At the PBEsol, for the best-conducting or the mean polarisation level, Au2Sr3 in R-3, No. 148 (wavelength: 633, thickness: 10) (remark: above a zero of ε1 at 3.64 eV that is too damped to count) shows a lowest plasmon energy for the electric field along the most conductive direction or averaged over directions of 7.63 eV. According to DFT-r2SCAN, Ba2O3Pb in C2, No. 5 has a crystallographic density Dx of 7.09 g cm⁻³ and a cohesive energy (E_coh) of 4.83 eV/atom. According to a calculation of effective masses (r2SCAN on HSE06's structure, without spin-orbit coupling), Li2O3Si in Cmc21, No. 36 has a hole effective mass in the lightest direction of 2.25 m0, a largest principal effective mass of holes of 3.67 m0, an energy separation between the highest and second-highest valence bands at the VBM k-point of 0.00 eV, a minimum energy separation to the next conduction band for states near the CBM of 3.45 eV and a smallest energy separation to the next band among states near the valence band maximum of 0.00 eV. At the r2SCAN+rVV10 level, AuCsF3 in I4/mmm, No. 139 shows an E_f of -1.93 eV/atom. According to DFT-PBE, ScZr3Cd4 in I4/mmm has a crystallographic density Dx of 7.29 g cm⁻³, an energy relative to competing phases of 51 meV/atom, a cohesive energy (E_coh) of 3.33 eV/atom and a total density of states (TDOS) at EF of 1.00 per eV per atom. According to DFT-r2SCAN, B4MgW in Cmmm, No. 65 has a magnetic moment per atom of 0.00 μ_B/atom. At the DFT-r2SCAN level, BaPt2Bi2 in P4/nmm (element: Pt) shows a mean screening shift of the Pt 4f7/2 core level of 0.68 eV. At the DFT-r2SCAN level, Ir2Si2Th in P4/nmm, No. 129 shows a magnetic moment per atom of 0.00 μ_B/atom. At the r2SCAN+rVV10 level, AlGeO3 in P-31m, No. 162 shows a magnetic moment per atom of 0.00 μ_B/atom. At the DFT-PBEsol level, Ba2Cu11Mg4 in P-3m1, No. 164 shows an atomic volume of 19.9 Å³ per atom. According to DFT-r2SCAN, B3IrPt2 in P-3m1, No. 164 has a magnetic moment per atom of 0.00 μ_B/atom. According to r2SCAN+rVV10, HgMoO4 in C2/c has a magnetic moment per atom of 0.00 μ_B/atom. According to DFT-r2SCAN, Au2GaLi in Fm-3m, No. 225 has an energy relative to competing phases of -7 meV/atom and a total density of states (TDOS) at EF of 0.25 per eV per atom. At the DFT-HSE06 level, BeFHO in Pmn21, No. 31 shows a calculated Eg^dir of 8.09 eV, a crystallographic density Dx of 2.21 g cm⁻³ and an energy relative to competing phases of 71 meV/atom. According to r2SCANh, Ba2HN in P-3m1, No. 164 has a calculated bandgap of 2.40 eV. At the DFT-PBE level, TlSbSeS in R3m shows a crystallographic density Dx of 6.48 g cm⁻³, an energy relative to competing phases of 11 meV/atom and a cohesive energy (E_coh) of 2.93 eV/atom.